Computed values

Calculations on Ti4Rh5Al (P4/mmm) with r2SCAN yield an interband ε2 (0.5 eV) of 76, an interband ε2 (0.75 eV) of 35, an interband ε2 (1 eV) of 26, an interband ε2 (1.25 eV) of 27, an interband ε2 (1.5 eV) of 28 and an interband ε2 (2 eV) of 19. With r2SCAN, we obtain for CaLaY2 (#160) an interband ε2 (3 eV) of 7.3 and an interband ε2 (5 eV) of 3.2. With r2SCAN, we obtain for Ti3MoCo2 (#123) an interband ε2 (0.5 eV) of 65, an interband ε2 (0.75 eV) of 60, an interband ε2 (1 eV) of 48, an interband ε2 (1.25 eV) of 32, an interband ε2 (1.5 eV) of 27 and an interband ε2 (2 eV) of 27. With r2SCAN, we obtain for LaHfAs2 (#166) an interband ε2 (3 eV) of 9.5 and an interband ε2 (5 eV) of 11. Calculations on Ti2Ga2Al (#83) with r2SCAN yield an interband ε2 (3 eV) of 16 and an interband ε2 (5 eV) of 15. Calculations on LaSn2Bi (#123) with r2SCAN+rVV10 yield an interband ε2 (3 eV) of 13 and an interband ε2 (5 eV) of 5.9. With r2SCAN, we obtain for Y2Rh5Zn2Ga (#127) an interband ε2 (0.5 eV) of 74, an interband ε2 (0.75 eV) of 36, an interband ε2 (1 eV) of 20, an interband ε2 (1.25 eV) of 23, an interband ε2 (1.5 eV) of 28 and an interband ε2 (2 eV) of 17. Calculations on Hf2AsTe2 (#166) with r2SCAN+rVV10 yield an interband ε2 (3 eV) of 9.5 and an interband ε2 (5 eV) of 9.5. With r2SCAN, we obtain for Ba2Pd3PtIn4 (P-4m2) an interband ε2 (0.5 eV) of 68, an interband ε2 (0.75 eV) of 41, an interband ε2 (1 eV) of 36, an interband ε2 (1.25 eV) of 28, an interband ε2 (1.5 eV) of 22 and an interband ε2 (2 eV) of 12. With r2SCAN+rVV10, we obtain for AgPbBr4 (P21/c) an interband ε2 (3 eV) of 0.59 and an interband ε2 (5 eV) of 6.5. With r2SCAN, we obtain for Sr5LaZn6 (#65) an interband ε2 (3 eV) of 5.9 and an interband ε2 (5 eV) of 4.4. With r2SCAN, we obtain for SrNiPdSn2 (#119) an interband ε2 (3 eV) of 8.7 and an interband ε2 (5 eV) of 6.7. With r2SCAN, we obtain for Ag5Au6Bi (#71) an interband ε2 (3 eV) of 8.2 and an interband ε2 (5 eV) of 4.5. With r2SCAN+rVV10, we obtain for K6HgO2 (P-31m) an interband ε2 (0.5 eV) of 21, an interband ε2 (0.75 eV) of 11, an interband ε2 (1 eV) of 2.9, an interband ε2 (1.25 eV) of 0.24, an interband ε2 (1.5 eV) of 1.5 and an interband ε2 (2 eV) of 2.4. With r2SCAN, we obtain for ScZnSi (#62) an interband ε2 (0.5 eV) of 61, an interband ε2 (0.75 eV) of 31, an interband ε2 (1 eV) of 22, an interband ε2 (1.25 eV) of 21, an interband ε2 (1.5 eV) of 25 and an interband ε2 (2 eV) of 18. With r2SCAN, we obtain for La2CuN (Cmcm) an interband ε2 (3 eV) of 9.4 and an interband ε2 (5 eV) of 7.2.